formula; symmetry; system; functional; result
CsClF2; Pnnm; neutral F monovacancy (VF), 32 atoms/cell; DFT-PBEsol; "net spin magnetic moment per cell 1 Bohr magnetons; highest spin moment of any atom 0.450 Bohr magnetons"
Sr2ZnPAs; Cmc21; -; hybrid DFT (HSE06); "a-axis length 4.264 Å; unit-cell parameter b 16.22 Å; lattice parameter c 7.621 Å; calculated density 4.367 g/cm^3; ⟨dNN⟩ 2.732 Å; shortest interatomic contact 2.484 Å"
(100) Fe3Pt2Ni surface; C2/m; 12.8 Å thick layer; DFT (r2SCAN); "D(E) averaged from about 0.2 eV below to about 0.2 eV above EF 0.650 states/eV per atom; spin polarisation in the vicinity of the Fermi level -55.09 %; highest spin moment of any atom 3.269 Bohr magnetons"
Hf2Sn2S5Se3; Pm; neutral Se vacancy (site 1 of 3), 24-atom cell; r2SCAN+D3(BJ); "mean outward relaxation of the nearest neighbours around the defect 0.005 Å; maximum host-atom displacement 0.631 Å"
RuCo2Al; Fm-3m; -; DFT-PBEsol; "a-axis length 5.774 Å; calculated density 8.484 g/cm^3; ⟨dNN⟩ 2.500 Å; shortest interatomic contact 2.500 Å"
BaPdGa; P63/mmc; -; DFT (r2SCAN); D(E) averaged from about 0.4 eV below to about 0.4 eV above EF 0.781 states/eV per atom
IrCo7Si8; R3; Mn-on-Co substitution (MnCo) (site 3 of 3), 1 in every 14 substituted; DFT (r2SCAN); D(E) averaged from about 0.4 eV below to about 0.4 eV above EF 0.472 states/eV per atom
ScCu2Si; Cmcm; Sb-on-Si substitution (SbSi), 1 in every 8 substituted; hybrid DFT (HSE06); D(E) averaged from about 0.4 eV below to about 0.4 eV above EF 0.298 states/eV per atom
BaPdZnAl; R3m; neutral Pd antisite on the Zn site (PdZn), 32-atom cell, chemical potentials of the pure elements; r2SCAN+SOC; defect formation enthalpy ΔHf -0.51 eV
(010) TiAu9 surface; C2/m; 6.0 Å thick layer; DFT-PBEsol; electron work function 5.05 eV
(010) TaWSi surface; Ima2; 12.0 Å thick layer; DFT (r2SCAN); electron work function 3.87 eV
YRh2Ga2; Cmme; Al substituting for Ga (4-fold site), 1 in 12; DFT (r2SCAN); D(E) averaged from about 0.4 eV below to about 0.4 eV above EF 0.475 states/eV per atom